Ti(CH3)Cl3* on TiSi2(131) (C54 phase, Si/Ti termination, cell with a < b < c) was studied in rev-vdW-DF2 (remark: this method missed its lab check on binding energies; some starts fell apart, so it may be short-lived), where its harmonic free energy of adsorption at 10 Pa (200 °C) equals -1.67 eV, its harmonic free energy of adsorption at 10 Pa (300 °C) equals -1.38 eV and its harmonic free energy of adsorption at 10 Pa (400 °C) equals -1.09 eV. Within optB88-vdW//rev-vdW-DF2, adsorbed NH3 on silicon-terminated MoSi2(10-11) (hexagonal polymorph) (remark: the same calculation in rev-vdW-DF2 missed its lab check on binding energies) is found to have a harmonic free energy of adsorption at 10 Pa (200 °C) of 0.29 eV, a harmonic free energy of adsorption at 10 Pa (300 °C) of 0.52 eV and a harmonic free energy of adsorption at 10 Pa (400 °C) of 0.75 eV. BH2OH adsorbed on Mo(110) was studied in RPBE//rev-vdW-DF2 (remark: the same calculation in rev-vdW-DF2 missed its lab check on binding energies), where its harmonic free energy of adsorption at 10 Pa (200 °C) equals -0.18 eV, its harmonic free energy of adsorption at 10 Pa (300 °C) equals 0.09 eV and its harmonic free energy of adsorption at 10 Pa (400 °C) equals 0.35 eV. Within rev-vdW-DF2, HCN adsorbed on Mo/N-terminated β-Mo2N(001) (remark: this method missed its lab check on binding energies) is found to have a harmonic free energy of adsorption at 10 Pa (200 °C) of -1.19 eV, a harmonic free energy of adsorption at 10 Pa (300 °C) of -0.93 eV and a harmonic free energy of adsorption at 10 Pa (400 °C) of -0.68 eV. Within rev-vdW-DF2, SiH3Cl adsorbed on Ni/Si-terminated NiSi(111) (remark: this method missed its lab check on binding energies) is found to have a harmonic free energy of adsorption at 10 Pa (200 °C) of 0.72 eV, a harmonic free energy of adsorption at 10 Pa (300 °C) of 0.93 eV and a harmonic free energy of adsorption at 10 Pa (400 °C) of 1.13 eV. WOI adsorbed on W(110) was studied in RPBE//rev-vdW-DF2 (remark: the same calculation in rev-vdW-DF2 missed its lab check on binding energies), where its harmonic free energy of adsorption at 10 Pa (200 °C) equals -4.01 eV, its harmonic free energy of adsorption at 10 Pa (300 °C) equals -3.71 eV and its harmonic free energy of adsorption at 10 Pa (400 °C) equals -3.40 eV. Al(C2H5)Cl2 on Al/Ir-terminated IrAl(110) was studied in optB88-vdW//rev-vdW-DF2 (remark: the same calculation in rev-vdW-DF2 missed its lab check on binding energies), where its harmonic free energy of adsorption at 10 Pa (200 °C) equals -0.67 eV, its harmonic free energy of adsorption at 10 Pa (300 °C) equals -0.40 eV and its harmonic free energy of adsorption at 10 Pa (400 °C) equals -0.12 eV. Within r2SCAN+rVV10//rev-vdW-DF2, CH3NCH2 on Co/Si-terminated CoSi(100) (remark: the same calculation in rev-vdW-DF2 missed its lab check on binding energies; the slab's lower magnetic state isn't used) is found to have a harmonic free energy of adsorption at 10 Pa (200 °C) of -0.72 eV, a harmonic free energy of adsorption at 10 Pa (300 °C) of -0.44 eV and a harmonic free energy of adsorption at 10 Pa (400 °C) of -0.16 eV. Within r2SCAN+rVV10//rev-vdW-DF2, CH3NCO on the (111) surface of copper (remark: the same calculation in rev-vdW-DF2 missed its lab check on binding energies) is found to have a harmonic free energy of adsorption at 10 Pa (200 °C) of 0.62 eV, a harmonic free energy of adsorption at 10 Pa (300 °C) of 0.89 eV and a harmonic free energy of adsorption at 10 Pa (400 °C) of 1.16 eV. Within r2SCAN+rVV10//rev-vdW-DF2, CH3CCH adsorbed on Ru(0001) (remark: the same calculation in rev-vdW-DF2 missed its lab check on binding energies) is found to have a harmonic free energy of adsorption at 10 Pa (200 °C) of -2.13 eV, a harmonic free energy of adsorption at 10 Pa (300 °C) of -1.87 eV and a harmonic free energy of adsorption at 10 Pa (400 °C) of -1.61 eV. Within optB88-vdW//rev-vdW-DF2, CH2CHCCH on the (211) surface of iridium (remark: the same calculation in rev-vdW-DF2 missed its lab check on binding energies) is found to have a harmonic free energy of adsorption at 10 Pa (200 °C) of -2.44 eV, a harmonic free energy of adsorption at 10 Pa (300 °C) of -2.13 eV and a harmonic free energy of adsorption at 10 Pa (400 °C) of -1.81 eV. Rh(EtCp)(CO)2 adsorbed on Rh(111) was studied in optB88-vdW//rev-vdW-DF2 (remark: the same calculation in rev-vdW-DF2 missed its lab check on binding energies), where its harmonic free energy of adsorption at 10 Pa (200 °C) equals -1.96 eV, its harmonic free energy of adsorption at 10 Pa (300 °C) equals -1.66 eV and its harmonic free energy of adsorption at 10 Pa (400 °C) equals -1.36 eV.